* (010)-oriented Al3NiCoIr surface (Amm2, orthorhombic), 6.2 Å film: HSE06 (remark: doubtful: it includes the strain energy of another functional's geometry) specific surface energy 1.93 J/m²
* L12 Ru3Nb, substitutional palladium impurity at the ruthenium site (PdRu), 1 in 24: HSE06 substitution energy E_sub -0.51 eV
* Pt2La3 (R-3, rhombohedral), neutral vacant lanthanum site (VLa) (5-fold site), 30-atom cell: BEEF-vdW (remark: doubtful: a label or description may not fit the structure that was computed) density of states within about 0.4 eV of the Fermi energy 0.969 states/eV per atom
* (110)-oriented ordered Hf1.5Ti0.5Pd surface (P4mm, tetragonal), 4.6 Å film: PBEsol specific surface energy 1.98 J/m²
* SrHfCu4Al2 (P-6m2), Au substituting for Cu (7-fold site), 1 in 16: r2SCAN a 4.273 Å, lattice constant c 9.029 Å, mean dopant-site bond length (CN = 7) 2.780 Å, relative change in volume per atom 0.925 %
* Sc2CoGa (P4/mmm), neutral Ga vacancy, 32-atom cell: PBEsol density of states within about 0.4 eV of the Fermi energy 0.587 states/eV per atom, spin polarization P close to the Fermi level 6.52 %, M_tot per cell 3.645 Bohr magnetons, maximum local spin moment 0.739 Bohr magnetons
* HgTl2Se2 (Pbam, orthorhombic): r2SCAN+rVV10 effective mass of electrons 0.28 mₑ
* Al5Cu4Co (C2/m, monoclinic): SevenNet-0 (machine-learned potential) V/N 13.7 Å^3/atom
* ScTe2 (C2/m, monoclinic), substitutional tungsten impurity at the scandium site (WSc), 1 in 10: PBEsol density of states within about 0.4 eV of the Fermi energy 0.338 states/eV per atom
* (100)-oriented Zn3SSe2 surface (I-4m2, tetragonal), 5.9 Å film: r2SCAN+D4 EA 3.52 eV
* Mg2ZnN2 (I4/mmm), (110) surface, 8.8 Å film: r2SCAN+D3(BJ)-ATM ionisation energy 4.48 eV
* TiZr2GeO8 (P1, triclinic), neutral germanium antisite on the zirconium site (GeZr) (site 1 of 2), 36-atom cell, from the pure elements: MACE-MPA-0 (machine-learned potential) formation enthalpy 5.55 eV
* Zr6IrSb2 (P31m), neutral Sb-on-Zr antisite (14-fold site), 27-atom cell, from the pure elements: LDA (remark: doubtful: it includes the strain energy of another functional's geometry) formation enthalpy 0.65 eV
* CaAgGa4 (C2/m): r2SCAN V/N 19.7 Å^3/atom
* HfZrSn (P4/nmm), (100) surface, 10.2 Å film: r2SCAN mean nearest-neighbour (NN) spacing 2.954 Å, vertical distance between the film's topmost and bottommost nuclei 8.553 Å, minimum nearest-neighbour distance 2.872 Å
* Th2NBiO (I-4m2): r2SCAN C44 28.02 GPa, polycrystalline Poisson's ratio ν (Hill average) 0.294, v_L (polycrystal) 3.910 km/s, polycrystalline transverse sound velocity 2.112 km/s, Debye characteristic temperature from elastic data 251.4 K
* Mg6Ga5Al (Immm), (001) surface, 12.8 Å film: r2SCAN mean nearest-neighbour (NN) spacing 2.867 Å, vertical distance between the film's topmost and bottommost nuclei 11.08 Å, minimum nearest-neighbour distance 2.838 Å
* (110)-oriented Ga2La3Ge4 surface (C2/m, monoclinic), 12.0 Å film: r2SCAN theoretical band gap 0.00 eV
* ZrTl2Cl4Br2 (C2/m, monoclinic): HSE06 V/N 32.8 Å^3/atom
* AlY2LaC (P4/mmm, tetragonal): HSE06 density of states within about 0.4 eV of the Fermi energy 0.312 states/eV per atom
* Mn3Nb6O11 (P-3m1, trigonal), neutral argon interstitial (Ar(i)), 40-atom cell, from the pure elements: r2SCAN+rVV10 (remark: not the ground state; doubtful: it includes the strain energy of another functional's geometry) formation enthalpy 5.16 eV
* (100)-oriented NiRu5Nb4 surface (C2/m, monoclinic), 13.4 Å film: r2SCAN mean nearest-neighbour (NN) spacing 2.578 Å, vertical distance between the film's topmost and bottommost nuclei 12.02 Å, minimum nearest-neighbour distance 2.521 Å
* L12 Cu3Au, substitutional rhenium impurity at the gold site (ReAu), 1 in 8: rMS-RPBEl density of states within about 0.4 eV of the Fermi energy 0.377 states/eV per atom
* GaZn3Sr4 (Pmm2, orthorhombic), neutral gallium interstitial (Ga(i)), 32-atom cell, from the pure elements: HSE06 (remark: doubtful: it includes the strain energy of another functional's geometry) formation enthalpy 0.27 eV